* (011)-twinned MnP-type NiSi with Si replaced by Sn at the twin boundary, 1.51 solute atoms per nm²: RPBE (remark: not checked against measurements) lowest segregation energy relative to the same kind of site in bulk NiSi (negative if bound) -0.13 eV